Calculated properties

Ni2PtSi4 [R-3m, no. 166], pressure: 3 GPa; hybrid DFT (HSE06) (remark: without LO-TO splitting); highest zone-center phonon 400 cm-1